Simulation summary

Ba2CaPd3O6 (barium calcium palladium oxide) (#69) by RS-DDH → calculated widest gap near the Fermi level 3.398 eV, calculated gap between filled and empty levels 3.398 eV